Calculated properties

crystal & case & functional & remark & result \\
\hline
P in place of one Ti atom 1.8 Å below the Si-terminated C54-TiSi2(111) surface & axes a < b < c, P relaxes off the site & BEEF-vdW on rescaled rev-vdW-DF2 geometries & the same calculation in rev-vdW-DF2 missed its lab check on pure metals; the clean surface is partly reconstructed; metastable, as the impurity lies lower away from the site & substitution energy E$_{sub}$ with PH$_3$ gas minus 3/2 H$_2$ as the P reservoir and solid Ti as the Ti reservoir 3.11 eV; impurity segregation energy, E(this site) − E(same site type 4.7 Å deep) -0.76 eV \\
Zn in place of one Ru atom 3.9 Å below the stepped Ru(10-15) surface & - & r2SCAN+rVV10 on rescaled rev-vdW-DF2 geometries & the same calculation in rev-vdW-DF2 missed its lab check on pure metals & substitutional energy of Zn at the Ru site (μ_Zn and μ_Ru from the pure solids) 0.34 eV \\